First-principles data

- V_O near an interface of HfO$_2$/SiO$_2$/Si(110), 0.6 Å into the amorphous SiO2 from interface 2, the first interface of SiO2 with HfO2, at a site bonded to 2 Hf + 1 Si: TASK (remark: one site in one model; not converged with the cell's size; the same calculation in HSE06 missed its lab check) defect effective U parameter centered on charge state +1 -0.97 eV
- MgO, B$_{\mathrm{i}}$ diffusion, path: the lowest for long-range travel, charge -1: HSE06 hybrid DFT (remark: the supercell may bias an open shell's anisotropy; not checked against measurements) lowest principal value of the migration dipole tensor, P$_{saddle}$ − ⟨P$_{ground}$⟩ with the ground state averaged over its orientations (positive when it dilates the lattice) -8.7 eV, second-largest eigenvalue of the migration dipole tensor P$_{sad}$ − ⟨P$_{gs}$⟩, ground state averaged over its orientations, positive sign for dilation 1.9 eV, largest principal value of the saddle-point elastic dipole tensor relative to the orientationally averaged ground-state dipole tensor (positive for lattice expansion) 14.5 eV
- bare W(110), ordered monolayer of the phosphonic acid C12H27O3P (R-PO(OH)2 → RPO3* + H2, R = dodecyl), 4.04 molecules per nm², 2 per cell: BEEF-vdW on rev-vdW-DF2 geometries (remark: not checked against measurements) reaction energy per molecule relative to the uncoated surface and gas-phase molecules (negative = favorable) -3.79 eV, substrate workfunction (WF) before SAM deposition 5.07 eV
- SiO$_2$/Si(110), Si atom (bonded to 2 O at 1.58 Å and 1 Si at 2.29 Å; 0.0 Å from the defect's centre; 1.0 Å into the amorphous SiO2 from the interface) at a Si dangling bond (backed by two O and one Si) (charge +1; 1.0 Å into the amorphous SiO2 from the interface) in a stack: HSE06 hybrid DFT (remark: one small model of the interface) q$_{IAO}$(Si) in the ground state 1.40 e
- zinc-blende GeSi (space group F$\bar{4}$3m), B–P defect pair (B$_{\mathrm{Ge}}$–P$_{\mathrm{Ge}}$), an ordered alloy, charge 0, atom: Si with 1 B at 2.09 Å, 1 P at 2.42 Å and 2 Ge at 2.44 Å, 2.1 Å from the defect: HSE06 ΔSCF on r2SCAN geometries (remark: such values missed their lab check; one k-point can split like atoms by about 0.3 eV; the frozen core may make Si's shifts 10 to 20% too large) Si 2p XPS chemical shift relative to the defect-free host 0.57 eV
- α-Al$_2$O$_3$ (space group R$\bar{3}$c), Mg–H defect pair (Mg$_{\mathrm{Al}}$–H$_{\mathrm{i}}$), charge 0, C1 symmetry, local vibrational mode: the 2nd highest of 3, a bend or wag of H across its bond to O: r2SCAN meta-GGA harmonic wavenumber 1362 cm-1, harmonic wavenumber with deuterium substituted for the hydrogen atom of the defect 988 cm-1
- Al-substituted Si$_3$Ge (P-4m2, 2.08% of Si atoms replaced, dopant density 7.5×10²⁰ cm⁻³), ordered alloy, periodic array of neutral dopants, site beside 2 Si and 2 Ge, at the undoped r2SCAN lattice, site symmetry mm2, no spin-orbit coupling: r2SCAN meta-GGA (remark: not checked against measurements; another form is close in energy, and other methods may prefer it) energy of the conduction valley at 0.33 of the way from Γ to Z relative to the band edge (undoped host) 0.189 eV, change on doping in the energy of the conduction valley at 0.33 of the way from Γ to Z relative to the band edge 0.002 eV
- m-O$_2$Zr, Sb at the Zr position (Sb$_{\mathrm{Zr}}$), charge 0, spin 1/2, about C1 symmetry, nucleus: O with 3 Zr at 2.15 to 2.27 Å and 1 Sb at 2.28 Å, 2.28 Å from the atom with the most spin: r2SCAN on HSE06 geometries (remark: this charge is never the stable one) C$_Q$(¹⁷O) -2.56 MHz, site spin magnetisation (Voronoi-cell integration) 0.062 electrons
- GeSi$_3$ (space group P$\bar{4}$m2), Mn at the Ge position (Mn$_{\mathrm{Ge}}$), ordered alloy: DD-RSH-CAM (remark: a charge may not be stable; this method missed its lab check) highest thermodynamically stable charge state 1 e
- bare Cu(111) versus methylated amorphous SiO2 (a model of SiOCH), with 2.8 Si-CH3 and 1.4 OH per nm², initial uptake of bis(ethylcyclopentadienyl)ruthenium after the inhibitor acetylacetone (enol) (100 Pa; a layer with a one-molecule gap in each cell wherever it stays), precursor at 10 Pa: transition-state theory on r2SCAN+rVV10 (no better than guessing on published processes) (remark: this method missed its lab check on sticking probabilities; first steps on ideal surfaces, not a film's selectivity; one patch of a glass that a learned potential made; the slab may have a lower form; this approach missed its lab check on selectivity; uptake on Cu(111) may be too high; uptake on SiOCH may be too high) log10[uptake rate on Cu(111) / uptake rate on SiOCH] at 250 °C 7.4, log10[uptake rate on Cu(111) / uptake rate on SiOCH] at 350 °C 5.5
- Mo(CH3C(CH2)(CH3)N)((CH3)3CN)Cl2 adsorbed on Mo(110) precovered with 6.8 N per nm², 1.75 nm² cell: optB88-vdW//rev-vdW-DF2 (remark: the same calculation in rev-vdW-DF2 missed its lab check on clean surfaces; the surface itself rearranges; the layer rearranges into a higher form than its reference, and a lower one may exist) ΔE$_f$ (vs. Mo(s), CH$_4$(g), NH$_3$(g), HCl(g), H$_2$(g)) 1.93 eV, ΔE$_{ads}$ relative to the clean surface (positive = weaker adsorption) 2.38 eV
- cleavage of oxygen from surface-bound HCO, with CH and O both staying adsorbed, on TaSi$_2$(10$\bar{1}$2) terminated by silicon: r2SCAN+rVV10//rev-vdW-DF2 (remark: not checked against measurements; the surface itself rearranges) Δ$_r$E for separately adsorbed species -2.02 eV
- freestanding ZnO thin film with (0001) orientation and 4 cation layers derived from the wurtzite structure (P63mc), 2 H⁺ on the negative surface balanced by as many OH⁻ on the positive surface, adsorbed in a 36 Å² (2×2) cell: PBEsol on r2SCAN+rVV10 geometries (remark: not checked against measurements) surface formation energy (mean of both faces, relative to the crystal and free H2O at 0 K) 0.46 J m⁻², energy relative to bulk wurtzite (P63mc) and isolated H$_2$O at 0 K 130.5 meV per cation
- wurtzite GaN (space group P63mc), O on N's site next to a vacancy of Ga, charge -1, spin 1/2, about C1 symmetry, nucleus: N with 3 Ga at 1.92 to 1.93 Å, with the most spin: HSE06 hybrid DFT isotropic part of the nitrogen-14 hyperfine tensor 37.2 MHz, ¹⁴N anisotropic hyperfine constant b (A∥ = a + 2b) 38.5 MHz, quadrupolar coupling constant C$_Q$ for nitrogen-14 4.16 MHz, quadrupolar asymmetry parameter η$_Q$ 0.04, site spin magnetisation (Voronoi-cell integration) 0.849 electrons, integrated s spin density inside the atomic PAW sphere 0.024 electrons
- HfO$_2$:Sc (6.25 cat%) in the monoclinic P21/c phase with compensating V_O on 1.56% of sites, epitaxially strained to the (001) plane of the polar phase at -3% biaxial strain, in its own lowest-energy orientation, single Hf$_{30}$Sc$_2$O$_{63}$ SQS: DFT-LDA (remark: not checked against measurements) energy relative to the polar o-phase (Pca2_1) film -37.6 meV per formula unit
- GaInO$_4$Zn (space group P2/m), W at the Ga position (W$_{\mathrm{Ga}}$), ordered-cation model, ground-state structure for each q: DD-r2SCAN (remark: not checked against measurements) (3+/2+) charge transition level above the VBM 2.57 eV, pressure coefficient of the (+3/+2) transition level relative to the valence band maximum -30 meV/GPa, d[E$_C$ − ε(+3/+2)]/dP 53 meV/GPa
- amorphous indium zinc oxide with an atomic In:Zn ratio of 1:1, O atom (bonded to 3 In; 3.35 Å from the defect) at an O vacancy holding one H (charge -1; as H on metal; the missing O was bonded to 4 In; nearest metals In at 1.9 Å, In at 2.1 Å, In at 2.3 Å, In at 2.6 Å and Zn at 3.1 Å): r2SCAN meta-GGA (remark: not checked against measurements; a learned potential made the glass; it may ionize in a larger cell; metals trap two of the electrons, and in HSE06 such forms are almost never as stable as charge +1; without the cell's charged background, about 0.2 eV higher per unit of positive charge; with the core hole its sign may differ) O 1s BE shift (initial state only) vs. mean O BE of the defect-free film -0.17 eV, change in the atom's initial-state O 1s binding energy on introducing the defect -0.12 eV
- interstitial N at the (114)[1-10] symmetric tilt grain boundary in C11b WSi2, most stable site, one solute atom per 0.82 nm²: r2SCAN meta-GGA r$_{min}$(N–Si) measured from the solute 1.81 angstrom, r$_{min}$(N–W) measured from the solute 2.24 angstrom, q$_{Bader}$ of the N solute -2.20 e, Voronoi volume of the N solute 9.6 Å³
- wurtzite-type AlN with magnesium substituted on 16.7% and titanium on 16.7% of the cation sites, zero pressure, one Al$_{32}$Mg$_8$Ti$_8$N$_{48}$ SQS, single-domain state: r2SCAN+rVV10 frozen-ion piezoelectric stress coefficient e33 -0.55 C/m², piezoelectric tensor component e33, internal-displacement contribution 2.45 C/m², C33 (clamped-ion) 399 GPa
- Si (space group Fd$\bar{3}$m), Au in an interstitial site at the intrinsic (111) stacking fault, charge state +1: PBEsol on rescaled r2SCAN geometries (VASP) (remark: not checked against measurements) minimum segregation energy over the fault sites (E$_{seg}$ < 0 when bound) -0.274 eV
- distorted cubic TaN(100) without adsorbates, Mo atom (bonded to 6 C) of intact adsorbed Mo(CO)6, 0.65 nm⁻² coverage: r2SCAN ΔSCF on r2SCAN+rVV10 geometries (remark: its lab check passed, but had no case like this; the thin slab distorts; the surface is metastable, as it has a lower form; the slab is probably too thin, so it may be 0.4 eV off; its calibration, in a metal, may not carry over; less sure for a transition metal in a compound) Mo 3d5/2 BE (vs. E$_F$, one-point calibration to experiment) 228.13 eV
- a-Si$_3$N$_4$ with 4.3 NH$_2$/nm² and 4.3 NH/nm², reaction N-H* + Ru(EtCp)2 → N-Ru(EtCp)* + EtCpH (Ru(EtCp)2 = bis(ethylcyclopentadienyl)ruthenium) at a full inhibitor layer of butylamine (bound by BuNH2 → C4H11N*; 1.7 per nm²), 1.16 nm² supercell, gas pressure 10 Pa: transition-state theory on r2SCAN+rVV10 (remark: not checked against measurements; its edge-sharing tetrahedra may be unusually reactive; one patch of a glass that a learned potential made; the slab has a lower form; with estimated vibrations) E$_a$,des of the gaseous product at 250 °C (Arrhenius) 0.84 eV, log₁₀ of the Arrhenius prefactor for desorption of the gaseous reaction product, in s⁻¹, at 250 °C 18.4, log10 k in s⁻¹ for the product desorption step at 250 °C 10.3
- amorphous SiO$_2$ with 4.1 OH/nm², reaction [C4H9O3P]H* + Hf(NMe2)4 → [C4H9O3P]Hf(NMe2)3* + HNMe2 (Hf(NMe2)4 = tetrakis(dimethylamido)hafnium) at a full inhibitor layer of butylphosphonic acid (bound by BuPO3H2 + OH* → PC4H10O3* + H2O; 3.4 per nm²), 1.45 nm² of surface per supercell: optB88-vdW//r2SCAN+rVV10 (remark: not checked against measurements; a chelated product may be lower; one patch of a glass that a learned potential made; the slab has a lower form) reaction energy from the separated reactants to the adsorbed products -2.76 eV, reaction energy to the fully separated products, referenced to the separated reactants -2.09 eV
- SiOC(CF$_3$)(CHC(CF$_3$)(O))* dissociation to Si* + hfac* on the (211) facet of iridium, hfac: hexafluoroacetylacetonate: harmonic transition-state theory on RPBE//rev-vdW-DF2 log10(k$_f$/s⁻¹) at 200 °C 3.9, log10(k$_f$/s⁻¹) at 300 °C 5.6, log10(k$_f$/s⁻¹) at 400 °C 6.8, log10 of the reverse rate constant in s⁻¹ at 300 °C, per site at unit coverages 4.0
- excess Y atom in non-crystalline Al$_2$O$_3$, q = +3, cell-to-cell mean: HSE06 on r2SCAN geometries (remark: not checked against measurements; a learned potential made the glass; a lower path may be missing) barrier for 10 Å migration out of its deepest site 4.90 eV
- CH$_3$C/Al$_3$Sc(111), Al/Sc-terminated surface, slab area 1.16 × 10⁻¹⁴ cm² per cell: RPBE//rev-vdW-DF2 (remark: not checked against measurements; the surface itself rearranges; lies above a mixture of thinner and denser layers in rev-vdW-DF2) E$_f$ per adsorbate at 7.7 nm⁻² (average, referenced to CH$_4$(g) and H$_2$(g)) 2.90 eV
- Si/Ti-terminated Ti$_5$Si$_3$(0001) with one Si atom 2.6 Å below the surface replaced by Ti: rev-vdW-DF2 (remark: this method missed its lab check on pure metals) E$_f$(Ti_Si) with respect to solid Ti and Si 2.68 eV, energy of the impurity at this site relative to the same kind of site 5.1 Å deep (negative means more stable here) -0.32 eV
- Cu (space group Fm$\bar{3}$m), atomic chlorine adsorbed on the (111) surface, surface: vicinal (332) (unreconstructed), step: B (close-packed, triangular microfacet), terrace width: 11.7 Å, coverage: 1 Cl/7.6 Å of step, site: hcp at step, coordination: 1 Cu_edge + 2 Cu_terrace: DFT (PBEsol) (remark: not checked against measurements; on a coarse k-mesh; may be a saddle) energy above the most favorable binding site at the step 0.20 eV
- an isolated pair of neutral He and W atoms, lowest electronic state found, relative to the separate atoms: scalar-relativistic MP2 (remark: not checked against measurements; lacks spin-orbit coupling, which matters here) E$_{int}$ at R = 2 Å 0.630 eV, E$_{int}$ at R = 2.2 Å 0.398 eV, E$_{int}$ at R = 2.4 Å 0.250 eV, E$_{int}$ at R = 2.6 Å 0.153 eV, E$_{int}$ at R = 2.8 Å 0.089 eV, E$_{int}$ at R = 3 Å 0.049 eV
- the gas-phase dissociative ionization e⁻ + AsH2Ph → AsHPh⁺ + H + 2 e⁻: ωB97M-V//ωB97X-D3(BJ) (remark: not checked against measurements) thermochemical reaction threshold ΔE(0 K) 10.54 eV
- clean β-Ga$_2$O$_3$(010) surface, reaction Ga* + BBr3(g) → [1 B in Ga's place]* + GaBr3(g) at a top Ga atom (originally bonded to 3 O), periodic surface cell, 1.37 nm² in area: r2SCAN+rVV10 (remark: not checked against measurements; the surface is metastable, as it has a lower form) reaction energy for the conversion step -3.02 eV
- otherwise pristine GaAs(001)-(2×4)β2, reaction CH3* + H* → CH4(g) (recombinative desorption) at a threefold atom at the trench's edge and the dimer atom that it bears (Ga-CH3 and As-H), slab model with a 2.55 nm² lateral cell: r2SCAN+rVV10 (remark: the surface rearranged as it relaxed) transition-state interatomic distance of the C–H bond made in the reaction 1.59 angstrom, R(Ga-C) in the transition-state geometry, bond broken 2.14 angstrom, R(As-H) in the transition-state geometry, bond broken 1.81 angstrom, lower bound on the imaginary frequency of the transition state 1178 cm-1